{"formula": "0.5 ML O(3-fold hollow)/Mo(110)-(2×1)", "case": "B atom (in BCl2; bonded to 2 Cl, and to O of the surface) of reacted BCl3 (split into BCl2 (on Mo and O) and Cl (on Mo)), 0.89 nm⁻² coverage", "xc": "PBEsol ΔSCF on r2SCAN+rVV10 geometries", "remark": "not checked against measurements; other products may be lower", "ΔBE(B 1s) vs. B bonded to 3 Cl in gas-phase BCl₃, after adding the work function Φ of the adsorbate-free surface [eV]": -2.85}
{"formula": "BN", "sg": "F-43m", "case": "interstitial H, charge +1, atom: B with 1 H at 1.40 Å and 3 N at 1.46 to 1.51 Å, 1.4 Å from the defect", "xc": "PBEsol ΔSCF on r2SCAN geometries", "remark": "such values missed their lab check, which had only other elements", "ΔEB(B 1s) relative to the perfect crystal [eV]": 1.69}